Task: estimate the r2SCAN+rVV10 result for a free-standing (201) slab of antipolar orthorhombic (Pbca) HfO$_{2}$ with 12 cation layers (indices in the a, b, c = 10.0, 5.2, 5.0 Å setting, adsorbate-free) (remark: not checked against measurements).
Answer: surface stress σ$_{s}$ parallel to the 5.21 Å side of the cell (+ tensile, − compressive) -1.10 N/m, surface stress τ transverse to the 5.21 Å unit-cell edge (τ > 0 tensile) 7.75 N/m and magnitude of the surface shear stress along the 5.21 Å cell edge 0.00 N/m

Q: What does r2SCAN+rVV10 give for a freestanding Hf$_{0.5}$Zr$_{0.5}$O$_{2}$ membrane with ($\bar{1}$01) faces and 8 cation layers, derived from the monoclinic P21/c polymorph (Hf and Zr occupying alternate planes, O adatoms in a peroxide configuration, 3 per side per 35 Å² surface cell) (remark: not checked against measurements)?
A: The surface stress σ$_{s}$ parallel to the 5.21 Å side of the cell (+ tensile, − compressive) is -0.91 N/m, the surface stress τ transverse to the 5.21 Å unit-cell edge (τ > 0 tensile) is 1.40 N/m and the magnitude of the surface shear stress along the 5.21 Å cell edge is 0.00 N/m.